Computed values

Formula, System, Method, Remark, ⁶⁹Ga Fermi-contact hyperfine constant [MHz], Smallest-magnitude principal value of the ⁶⁹Ga hyperfine tensor [MHz], Gallium-69 principal hyperfine parameter A of intermediate magnitude [MHz], Largest-magnitude principal value of the ⁶⁹Ga hyperfine tensor [MHz]
amorphous Ga-Zn oxide (Ga:Zn = 5:1), "Ga atom (neighbours O at 1.84, 1.87, 1.92, 1.97 and 2.06 Å; nearest metal Ga at 2.76 Å; 4.27 Å from the defect) at interstitial H (charge 0; as unbonded H; nearest metals Zn at 2.4 Å, Ga at 2.6 Å, Ga at 2.7 Å, Ga at 2.7 Å and Ga at 2.8 Å)", r2SCAN, a learned potential made the glass; this method's Ga and In couplings were 30 to 70% too small in two measured radicals; the isotropic part lacks core polarization; this form is never the stable one in HSE06, 27.7, 25.8, 25.8, 31.5